First-principles data

formula & symmetry & theory & maximum spin moment within an atomic sphere [μB] \\
\hline
Cr$_{2}$RhIr & I4/mmm, No. 139 & r²SCAN & 2.78 \\
Fe$_{2}$CoAlC & P4/mmm, No. 123 & r²SCAN & 1.98 \\
Cr$_{2}$GeC & R-3m, No. 166 & r²SCAN & 2.01 \\
Li2MnSnO4 & I-4m2 & r2SCAN+U & 4.17 \\
Chevrel-phase MnMo6Se8 & R-3 & r²SCAN & 4.32 \\
Ti$_{3}$Pt$_{2}$Ga$_{2}$ & C2/m, No. 12 & r²SCAN & 0.82 \\
Cs$_{2}$MnAlTe$_{4}$ & Fddd, No. 70 & r2SCAN+rVV10 & 3.96 \\
YMnTeO6 & C2/c & r2SCAN+U & 3.36 \\